First-principles data

crystal & symmetry & functional & result \\
\hline
CsCu$_5$Se$_3$ & Pmma, no. 51 & DFT (r2SCAN) & elastic constant C$_{11}$ 53.2 GPa; elastic constant C$_{12}$ 26.5 GPa; elastic constant C$_{13}$ 19.9 GPa; elastic constant C$_{22}$ 86.6 GPa; elastic constant C$_{23}$ 15.7 GPa; elastic constant C$_{33}$ 51.8 GPa \\
BaSr3Pt2 & C2/m & r2SCAN+rVV10 & elastic constant C$_{44}$ 8.5 GPa; elastic constant C$_{55}$ 8.3 GPa; elastic constant C$_{66}$ 11.3 GPa; elastic constant C$_{15}$ 4.0 GPa; elastic constant C$_{25}$ 1.1 GPa; elastic constant C$_{35}$ 5.5 GPa \\
BiIn$_2$IrO$_8$ & Cmmm, no. 65 & DFT (r2SCAN) & elastic constant C$_{44}$ 64.5 GPa; elastic constant C$_{55}$ 88.6 GPa; elastic constant C$_{66}$ 24.1 GPa \\
LaCu2Al3 & P6/mmm & DFT (r2SCAN) & elastic constant C$_{11}$ 169 GPa; elastic constant C$_{12}$ 56.2 GPa; elastic constant C$_{13}$ 62.8 GPa; elastic constant C$_{33}$ 187 GPa; elastic constant C$_{44}$ 79.2 GPa \\